Simulation summary

According to HSE06, La6O20P4Pb in P-1 has a computed band gap of 5.78 eV. At the r²SCAN level, Mn5Ga in Cmmm shows a largest atomic moment of 3.84 μB, a magnetisation of 0.00 T, a size of the spin polarisation at Fermi level of 0.00 % and a lead of parallel spins over the best other order of -144 meV per magnetic atom.